Calculated properties

Formula  Space group  System  Functional  Remark  Result
Sr2PdAg  Fm-3m  -  r²SCAN  -  formation enthalpy -0.4 eV per atom
Sr4Fe3IrSi4  P-4m2  -  HSE  -  DOS within ~0.4 eV of EF 0.460 states/eV per atom
ordered Hf0.25Zr0.75S2  -  Te-for-S substitution (next to 3 Zr) in a sheet, 1 in 24  N12  -  theoretical largest energy gap near the Fermi level 0.905 eV; theoretical E_LUMO − E_HOMO 0.905 eV
BaAl2S4  I422  (100) surface plane, 3.8 Å film  LDA  -  ionization potential 6.0 eV
Y5InSe4  I4/m  (001) surface plane, 8.7 Å film  HSE  doubtful: it includes the strain energy of another functional's geometry  surface formation energy 0.6 J/m2
Ta3AlC2  P63/mmc  -  WC  -  DOS within ~0.4 eV of EF 0.197 states/eV per atom
AuCu2In4  C2/m  (100) surface, 7.1 Å film  r²SCAN  -  mean NN distance 2.641 angstrom; vertical distance between the film's topmost and bottommost nuclei 6.317 angstrom; smallest interatomic separation 2.592 angstrom
ordered WSe0.5Te1.5  P2/m  -  HSE  -  effective mass of electrons 0.45 m0